DFT results

1. unsupported 8-cation-layer (010) slab cleaved from ferroelectric o-HfO2 (Pca21), c-axis polarization, 2 H2O added to each side of the slab, in-plane cell area 26 Å²: HSE06 on r2SCAN+rVV10 geometries (remark: not checked against measurements) formation energy relative to monoclinic P21/c bulk and gas-phase H2O at 0 K 57.6 meV per cation, bulk energy difference ΔE, parent phase minus monoclinic (P21/c) phase 72.4 meV per cation
2. pseudomorphic Ir overlayer on Pt(110): rev-vdW-DF2 (remark: the same calculation in r2SCAN+rVV10 missed its lab check on wetting) energy change per atom on transferring metal from its unstrained bulk to monolayer 1 (negative when it wets) 0.69 eV, incremental formation energy per atom of layer 2 vs. unstrained bulk metal 0.03 eV, incremental formation energy per atom of layer 3 vs. unstrained bulk metal 0.12 eV, change in surface free energy from the first ML at 0 K, with the metal chemical potential set to the bulk metal 1.00 J m-2, monolayer binding energy per adatom, relative to atoms in vacuum, for the first ML (> 0 if bound) 7.02 eV, energy cost per atom of placing the first monolayer in the second layer, with the substrate's top layer above it -0.40 eV
3. W-doped β-Ga2O3 (C2/m, 4.17% of Ga sites substituted, 1.6×10²¹ cm⁻³), uncharged dopants in a regular array, each next to 6 oxygen atoms, r2SCAN lattice as before doping, mirror-only site symmetry, SOC ignored: r2SCAN (remark: not checked against measurements; dopant states pin the Fermi level, so the carrier count is an estimate) mean energy of the minority-spin W d level in the conduction band (above the valence band edge) 5.82 eV, bottom of the minority-spin W d level in the conduction band (above the valence band edge) 5.33 eV, top of the minority-spin W d level in the conduction band (above the valence band edge) 6.31 eV, occupancy of the minority-spin W d level in the conduction band 0.0 %, share on W of the minority-spin W d level in the conduction band 61 %
4. gas-phase silylation Pt(CH3)3Cp + Si2H6 → Pt(SiH3)(CH3)2Cp + SiH3CH3: ωB97X-D3(BJ) interatomic distance R(Pt-Si) of the newly created bond in the first product 2.28 angstrom, MBO of the newly formed Pt–Si bond in product 1 0.97, Hirshfeld stockholder charge on the first product's platinum atom 0.40 e, newly formed Si–C bond distance in product 2 1.87 angstrom, MBO(Si–C) for the new bond in the second product 1.10, q(Si) (Hirshfeld, second product) 0.31 e
5. Hf0.5Zr0.5O2 (polar orthorhombic Pca2₁) doped with Ca on 3.12% of the cation sublattice and charge-balanced by vacancies on 1.56% of O sites, epitaxially strained to the (111) plane of the polar phase at -3% biaxial strain, in its own lowest-energy orientation, single Zr16Hf15CaO63 SQS: HSE06 on r2SCAN+rVV10 geometries (remark: not checked against measurements) energy relative to the polar orthorhombic Pca2_1 film -0.5 meV per formula unit
6. interstitial hydrogen in amorphous InGaZnO4, mean over 6 sites in a 1 In + 1 Ga environment: HSE06 (remark: a learned potential made the glass; not checked against measurements; in r2SCAN it would probably ionise first at some sites) lowest elementary-step migration energy of metal-bound H to another metal, charge -1 0.90 eV
7. rs-Al0.67Sc0.33N with 16.7 cation% B, zero pressure, one Al24Sc16B8N48 SQS: LDA (remark: the same calculation in r2SCAN+rVV10 missed its lab check) ΔE vs. wurtzite (B4) 65.2 meV per formula unit
8. interstitial Ru in amorphous Ru37Ta37N26, relaxed from the largest voids, site-averaged: PBEsol on r2SCAN geometries (remark: the same calculation in r2SCAN missed its lab check; a learned potential made the glass; single hops understate the barrier to diffusion) minimum single-hop barrier 1.46 eV, solution energy at the transition state of the lowest-barrier hop (bulk Ru reference) 2.47 eV
9. clean rutile TiO2(110) surface, reaction Ti* + 2 Al(CH3)3(g) → [2 Al in Ti's place, with 2 CH3 adsorbed]* + Ti(CH3)4(g) at a top Ti atom (originally bonded to 5 O), in-plane supercell area: 1.15 nm2: ωB97M-V//r2SCAN+rVV10 (remark: not checked against measurements; a state may be metastable; sensitive to the slab's thickness; the new atom lies far from the old one's site) conversion reaction energy -2.09 eV
10. HfO2 (polar orthorhombic Pca2₁) doped with Al on 6.25% of the cation sublattice and charge-balanced by vacancies on 1.56% of O sites, epitaxially strained to the (001) plane of the polar phase at 0% biaxial strain, in its own lowest-energy orientation, single Hf30Al2O63 SQS: HSE06 on r2SCAN+rVV10 geometries (remark: not checked against measurements) highest occupied level relative to that of the polar Pca2_1 film, aligned at the anions 0.00 eV, ΔE_CBM vs polar Pca21 film (anion alignment) 0.00 eV
11. gas-phase dissociation MoCl(NCMe)2⁻ (rearranged) → Mo(NCMe)2 + Cl⁻, NCMe: acetonitrile: ωB97M-V//ωB97X-D3(BJ) (remark: not checked against measurements; spin-contaminated) dissociation energy D_0 2.75 eV
12. Ta(NMe2)5 adsorbed on amorphous Si3N4 with 4.3 NH2 and 4.3 NH per nm², intact molecule, surface coverage 0.86 nm^-2: r2SCAN+rVV10 (remark: one small patch, and a learned potential made the glass; the surface is metastable, as it has a lower form) net Bader charge of the adsorbate -0.01 e, vacuum level shift ΔE_vac due to adsorption -0.04 eV
13. clean tungsten (110) surface, reaction Hf(OtBu)4 → C16H35HfO4* + H* (by C-H scission; Hf(OtBu)4 = tetrakis(tert-butoxo)hafnium) at a full inhibitor layer of (dimethylamino)trimethylsilane (bound by SiMe3(NMe2) → SiC5H14N* + ½ H2; 2.0 per nm²), less one molecule per cell,, surface cell area 1.48 nm², p = 10 Pa: transition-state theory on rev-vdW-DF2//r2SCAN+rVV10 (remark: not checked against measurements; with estimated vibrations) Arrhenius activation energy of the reaction from the adsorbed state at 250 °C 0.43 eV, log10[k(250 °C)/s⁻¹] for the adsorbed precursor state reacting 5.6, log10 of the rate constant of the reverse reaction in s⁻¹ at 250 °C 4.2, log10 of the reactive uptake coefficient at 250 °C -5.4
14. α-quartz silica [P3_221], V_O–C_Si center, charge +2, C1 symmetry, atom: the defect's C, with 3 O as neighbours: r2SCAN (remark: further local modes may be missing) largest wavenumber from the one-atom partial Hessian (rest of the lattice frozen) 1312 cm⁻¹, middle principal Einstein frequency of the atom with the rest of the lattice held fixed 1272 cm⁻¹, ν̃_E (softest axis, all other atoms fixed) 717 cm⁻¹
15. CHC* → C2* + H* on the Si-terminated TaSi2(10-12) surface: rev-vdW-DF2 d(C–H) at the transition state for the bond being cleaved 1.59 angstrom, imaginary frequency of the transition state (magnitude, rigid slab) 1080 cm⁻¹, net adsorbate charge at the transition state from Bader analysis -2.51 e, ZPE correction to the forward barrier -0.19 eV
16. clean molybdenum (110) surface, reaction [C2H5O]* + Mo(CO)6 → [C2H5O]Mo(CO)5* + CO at a full inhibitor layer of ethanol (bound by EtOH → C2H5O* + ½ H2; 5.9 per nm²), surface cell area 1.54 nm², p = 10 Pa: transition-state theory on r2SCAN+rVV10 (remark: not checked against measurements; from a constrained structure, not a true saddle; the separated products may be too high; the top may be a constrained point on the way into the layer; with estimated vibrations) common logarithm of the net per-site reaction rate in s⁻¹ at 150 °C, competition from other reactions ignored -18.5, common logarithm of the net per-site reaction rate in s⁻¹ at 250 °C, competition from other reactions ignored -15.6, common logarithm of the net per-site reaction rate in s⁻¹ at 350 °C, competition from other reactions ignored -13.6
17. SiHBr on the Si-terminated (021) facet of TiSi2 in the C49 structure (axis convention a < c < b): rev-vdW-DF2 (remark: some starts fell apart, so it may be short-lived) net Bader charge of the adsorbate -0.06 e, work function change upon adsorption at one adsorbate per 1.36 nm² 0.03 eV, highest harmonic wavenumber of the adsorbate 2108 cm⁻¹
18. perovskite-type CdTiO3, stress-free, space group Pna21, pseudocubic axes a ≤ b ≤ c: LDA (remark: not checked against measurements; the cell is polar, so this may be a frozen ferroelectric's response) ionic polarization calculated from formal charges 11.6 μC cm⁻²
19. splitting of surface-bound NH3 into surface-bound NH2 and H on the ruthenium (0001) surface already carrying 1.3 ethylcyclopentadienyl ligands per square nanometer, periodic surface cell of 1.59 square nanometres: harmonic transition-state theory on r2SCAN+rVV10//rev-vdW-DF2 (remark: the same calculation in rev-vdW-DF2 missed its lab check on clean surfaces' barriers; any barrier to entering the layer is left out) log₁₀ of the reaction probability per gas-surface collision at 300 °C, without blocking by the layer -3.4
20. amorphous In-Ga oxide (In:Ga = 1:2), Ga atom (bonded to 5 O at 1.85 to 2.03 Å), defect-free, quenched sample 2: LAK on r2SCAN geometries (remark: such values missed their lab check; a learned potential made the glass; the sign means little, as η is near 1) ⁷¹Ga C_Q 9.3 MHz
21. the reaction Ir(MeCp)* → Ir(cyclo[C(CH2)CHCHCHCH])* + H* on Ir(111): harmonic transition-state theory on optB88-vdW//rev-vdW-DF2 (remark: the same calculation in rev-vdW-DF2 missed its lab check on barriers; the barrier may be too low, as DFT didn't follow the whole path) base-10 logarithm of the forward reaction rate constant in s⁻¹ at 200 °C 3.2, base-10 logarithm of the forward reaction rate constant in s⁻¹ at 300 °C 4.8, base-10 logarithm of the forward reaction rate constant in s⁻¹ at 400 °C 5.9, log10 of the reverse rate constant in s⁻¹ at 300 °C, per site at unit coverages 6.3
22. Ag at the Σ19 (331)[1-10] symmetric tilt grain boundary in fcc Cu, one solute atom per 1.11 nm²: RPBE (remark: the same calculation in r2SCAN missed its lab check) minimum segregation energy over all sites, relative to a substitutional site in bulk Cu (negative if bound) -0.27 eV
23. oxygen vacancy with incorporated hydrogen near the interface between amorphous Al2O3 and the amorphous InGaZnO4 beneath it, 0.6 angstroms inside the Al2O3 (amorphous) from interface 1: HISS (remark: one site in one model; one charge is only metastable; the passivant doesn't stay bonded at the defect; its depth differs with its charge; the same calculation in HSE06 missed its lab check) +3/+1 trap level above the valence band edge of amorphous InGaZnO4 3.96 eV
24. Al(N(CH3)2)2(EtCp) adsorbed on Al/Ni-terminated NiAl(110): r2SCAN+rVV10//rev-vdW-DF2 (remark: the same calculation in rev-vdW-DF2 missed its lab check on binding energies) free energy of adsorption with harmonic vibrational contributions at 200 °C and 10 Pa -1.04 eV, free energy of adsorption with harmonic vibrational contributions at 300 °C and 10 Pa -0.69 eV, free energy of adsorption with harmonic vibrational contributions at 400 °C and 10 Pa -0.34 eV
25. bare Ge(100), with buckled dimers (p(2×2)), N atom (in C6H18HfN3; bonded to 2 C and Hf, and to Ge of the surface) of the adsorbed product of the step Hf(NMe2)4 → Hf(NMe2)3* + NMe2*, coverage 0.78 per nm²: r2SCAN ΔSCF on r2SCAN+rVV10 geometries (remark: not checked against measurements; the product may have lower forms) N 1s core-electron binding energy shift (ΔCEBE) relative to N coordinated by 2 C and one Hf in the free TDMAH molecule 0.94 eV, initial-state component of the N 1s XPS chemical shift with respect to N bonded to 2 C and Hf in gaseous tetrakis(dimethylamido)hafnium 2.92 eV, screening contribution ΔE_scr to the N 1s XPS shift from N with 2 C and one Hf as nearest neighbours in Hf(NMe2)4 vapour -1.98 eV
26. cubic Si (silicon) [Fd-3m], (111) cleavage with Ga replacing Si atoms at the fracture plane, 1 Ga per 4 primitive in-plane unit cells (planar density 1.95 × 10¹⁴ cm⁻²), electrically neutral cell, fracture plane between layers initially 2.36 Å apart: r2SCAN (remark: not checked against measurements) change in work of separation per Ga solute atom vs. the undoped crystal, without surface relaxation -0.56 eV, ideal cleavage strength (rigid separation) 21.1 GPa, relative change in maximum cleavage stress compared with the pristine crystal -5.0 %
27. melt-quenched TiN film of about 10 Å thickness between two fcc Ir(111) crystals, lowest-E of 3 small samples, bottom → top, close-packed rows ∥, leads aligned: r2SCAN (remark: a learned potential made the glass; the film is partly ordered) average Bader charge of Ti atoms in the interlayer 1.81 e, average Bader charge of N atoms in the interlayer -1.60 e
28. the reaction NH3* + F* → NH2* + HF* on Si-terminated hexagonal MoSi2(10-11): RPBE//rev-vdW-DF2 activation energy relative to the separately adsorbed reactants 1.20 eV
29. the reaction CH3N(CH2)CH3* → CH3N(CH)CH3* + H* on Rh(111): harmonic transition-state theory on RPBE//rev-vdW-DF2 base-10 logarithm of the forward reaction rate constant in s⁻¹ at 200 °C 8.6, base-10 logarithm of the forward reaction rate constant in s⁻¹ at 300 °C 9.3, base-10 logarithm of the forward reaction rate constant in s⁻¹ at 400 °C 9.8, log10 of the reverse rate constant in s⁻¹ at 300 °C, per site at unit coverages 7.4
30. reaction Co(EtCp)2* → Co(EtCp)* + (EtCp)* on Si-terminated CoSi2(111): rev-vdW-DF2 (remark: the saddle is mainly another motion than the bond's breaking) d(Co–C) at the transition state for the bond being cleaved 2.08 angstrom, imaginary frequency of the transition state (magnitude, rigid slab) 112 cm⁻¹, net adsorbate charge at the transition state from Bader analysis -0.17 e, ZPE correction to the forward barrier -0.14 eV
31. gas-phase dissociative ionization e⁻ + W(CO)5(CNMe) → W(CO)5 + CNMe⁺ + 2 e⁻, CNMe: methyl isocyanide: B2GP-PLYP-D3(BJ)//ωB97X-D3(BJ) (remark: not checked against measurements) E_th (thermochemical, 0 K) 13.59 eV
32. amorphous indium-gallium oxide (3:1 In:Ga), In atom (bonded to 6 O; to 5 O without the defect; 3.86 Å from the defect) at interstitial H (charge -1; as H on metal; nearest metals Ga at 1.5 Å, In at 2.3 Å, In at 2.5 Å, In at 3.3 Å and Ga at 3.4 Å): r2SCAN (remark: such values missed their lab check, which had only other elements; a learned potential made the glass; usually not the lowest form at this charge; includes a lasting rearrangement of the glass) nuclear quadrupole interaction constant C_Q(¹¹⁵In) 246 MHz, electric field gradient asymmetry parameter 0.61